Formula; System; Method; Remark; Result
GB diffusion of O in bcc Mo (along the Σ5(210)[001] STGB); -; DFT-PBEsol; the same calculation in r2SCAN missed its lab check; "activation energy for migration of interstitial O along [001] 0.78 eV; activation energy for migration of interstitial O along [1-20] 1.69 eV"
O diffusion along the coherent interface of Rh(111) with Ru(0001); 1:1 coincidence cell, rotation angle 0°, Ru strained by -0.6% and -0.6%; RPBE; "the same calculation in r2SCAN missed its lab check; an idealized interface"; "activation energy for migration of interstitial O along [-101] 1.34 eV; activation energy for migration of interstitial O along [1-21] 1.34 eV"
O diffusion along the Σ3 (111)[1-10] symmetric tilt grain boundary in fcc Cu; -; DFT-PBEsol; the same calculation in r2SCAN missed its lab check; "activation energy for migration of interstitial O along [1-10] 0.63 eV; activation energy for migration of interstitial O along [11-2] 0.63 eV"